1. Au2AgZn (Pm): BEEF-vdW volume 18 Å³/atom
2. InGa2P3 (P63mc): PET-OMAD-S (machine-learned potential) volume 22 Å³/atom
3. MgZnGe2As4 (Pc): HSE volume 24 Å³/atom
4. Cu6SnWSe4S4 (Imm2), biaxially strained by +1.6% in the (010) plane: GGA-PBEsol volume 21 Å³/atom